Computed values

With BLYP, we obtain for the (110) facet of orthorhombic Zn2ZrGe2 [Cmcm, #63] (11.2 Å thin film) a work function Φ of 4.22 eV. Calculations on the (010) surface of MnNi5 [Cmmm] (20.9 Å film) with DFT (LDA) yield a work function Φ of 4.87 eV. Calculations on the (010) surface of IrP2 [P21/c] (8.7 Å film) with DFT-r2SCAN yield a work function Φ of 5.18 eV. Calculations on the (110) surface of Sc3Co2Pd [P4/mmm] (8.9 Å film) with DFT-HSE06 (remark: doubtful) yield a work function Φ of 3.94 eV. With DFT-PBEsol, we obtain for a (100) film of RuRh4Pt4 (about 8 Å thick (on the ordered crystal's own axes), with Ni for the outermost Pt) a work function Φ of 4.64 eV. Calculations on the (010) facet of monoclinic LiFePb2O6 [C2/c, #15] (7.9 Å thin film) with DFT-r2SCAN (remark: not the ground state) yield a work function Φ of 5.22 eV. Calculations on the (11-20) facet of hexagonal NbInS2 [P-6m2, #187] (4.9 Å thin film) with DFT-PBEsol yield a work function Φ of 4.17 eV. With DFT (LDA), we obtain for the (11-20) facet of hexagonal Ti4SiC2S [P-6m2, #187] (7.7 Å thin film) a work function Φ of 3.75 eV. With DFT-HSE06, we obtain for the (100) facet of tetragonal BaPtGe3 [I4mm, #107] (4.6 Å thin film) a work function Φ of 3.70 eV. With AM05, we obtain for the (100) surface of SrPd2Si2 [I4/mmm] (10.7 Å film) a work function Φ of 3.38 eV. Calculations on a sheet of orthorhombic SnSi4C3Ge2 [Imm2, #44] (2-layer) with rev-vdW-DF2 (remark: doubtful) yield a work function Φ of 4.31 eV. With DFT-HSE06, we obtain for the (101) facet of tetragonal PdAgSn4 [P4/mmm, #123] (7.6 Å thin film) a work function Φ of 4.23 eV. With DFT (LDA), we obtain for a (001) film of SrIrIn2 (about 8 Å thick, with Ga for the outermost In) (remark: doubtful) a work function Φ of 3.75 eV. Calculations on the (110) surface of TiIrZnGa [F-43m] (10.8 Å film) with WC yield a work function Φ of 4.49 eV. With DFT-HSE06, we obtain for the (110) surface of Mn3Fe3Ni4 [P4/mmm] (6.9 Å film) (remark: doubtful) a work function Φ of 4.30 eV. Calculations on a (001) film of Fe5Co6Al (thickness ≈ 12 Å, indexed as {110} in the underlying cubic cell, Ir substituted for the outermost Co) with DFT-r2SCAN yield a work function Φ of 5.11 eV. Calculations on the (101) surface of V5S4 [I4/m] (5.9 Å film) with DFT-HSE06 yield a work function Φ of 3.83 eV. Calculations on the (10-10) surface of Ni2Cu7 [P-31m] (15.0 Å film) with DFT-r2SCAN yield a work function Φ of 4.36 eV. With DFT-r2SCAN, we obtain for the (010) facet of monoclinic PtSeTe [P2_1/m, #11] (7.8 Å thin film) a work function Φ of 5.15 eV. With DFT (LDA), we obtain for the (10-11) facet of hexagonal MgB2 (8.5 Å thin film) a work function Φ of 3.83 eV. With r2SCAN+SOC, we obtain for the (10-11) facet of rhombohedral Pt6Ga8Si [R-3, #148] (11.7 Å thin film) a work function Φ of 4.74 eV. Calculations on a (111) film of TiRh3 (~13 Å thick, outermost Rh replaced by Ir) with DFT-HSE06 yield a work function Φ of 4.92 eV. Calculations on the (311) facet of L12 AuCu3 [Pm-3m, #221] (5.6 Å thin film) with DFT (LDA) yield a work function Φ of 4.81 eV. Calculations on the (100) facet of tetragonal Ga2SbS4 [I4/m, #87] (7.2 Å thin film) with DFT-PBEsol yield a work function Φ of 5.45 eV. With DFT-PBEsol, we obtain for the (11-20) surface of Co2AgCu [R3m] (6.5 Å film) a work function Φ of 4.42 eV. Calculations on a (001) film of Y5GeTe4 (~9 Å thick, outermost Y replaced by Sc) with DFT-r2SCAN yield a work function Φ of 3.41 eV. Calculations on the (110) facet of cubic PuRu [Pm-3m, #221] (7.0 Å thin film) with PBEsol+SOC (remark: doubtful) yield a work function Φ of 3.34 eV. With r2SCAN+D3(BJ)-ATM, we obtain for the (010) facet of monoclinic FrRbO4 [C2/m, #12] (4.3 Å thin film) a work function Φ of 3.64 eV. With TM, we obtain for the (100) facet of tetragonal BaPdCuSb2 [P4/nmm, #129] (7.0 Å thin film) a work function Φ of 3.91 eV. Calculations on the (10-10) facet of hexagonal TiPo [P6_3/mmc, #194] (12.9 Å thin film) with DFT-r2SCAN yield a work function Φ of 3.91 eV. Calculations on the (110) facet of tetragonal Zr3Co2Cu [P4/mmm, #123] (6.7 Å thin film) with DFT-r2SCAN yield a work function Φ of 3.71 eV. Calculations on the (010) facet of monoclinic Ag5BiTe6 [C2/m, #12] (18.6 Å thin film) with DFT-PBEsol yield a work function Φ of 4.81 eV.